Simulation summary

- (101) surface of α-cristobalite SiO$_2$ with 4.9 Q³ silanols per nm², reaction O-AlBr2* + NH3 → O-AlBr(NH2)* + HBr (co-reactant's ligand exchange; following O-H* + AlBr3 → O-AlBr2* + HBr; the grafted Al is bonded to one O and one OH of the surface), cell area 1.63 nm²: RPBE//r2SCAN+rVV10 (remark: not checked against measurements; other bonds change too) reaction energy (from the separated reactants to the separated products) -0.68 eV
- bare Ru(0001), band of the antisymmetric deformation of CH3 bonded to Si (mixed with the antisymmetric deformation of CH3 bonded to Ru and Si; 2 modes per cell) at the reacting site after the step SiHMe3 → SiMe3* + H*, 1.0 nm² cell: DFT (PBEsol) (remark: such values missed their lab check in r2SCAN+rVV10; the product may have lower forms) harmonic wavenumber (intensity-weighted mean) 1375 cm-1
- hydroxylated ($\bar{1}$11) face of monoclinic-phase HfO$_2$ bearing 2.3 terminal and 2.3 bridging OH groups per square nanometer, S atom (in F3S; bonded to 3 F, and to O of the surface) of reacted SF4 (split into F3S (on O) and F (on Hf)), coverage 0.76 × 10¹⁴ cm⁻²: r2SCAN ΔSCF on r2SCAN+rVV10 geometries (remark: not checked against measurements; other products may be lower) initial-state part of the S 2p3/2 shift (relative to S bonded to 4 F in gaseous SF4) -1.09 eV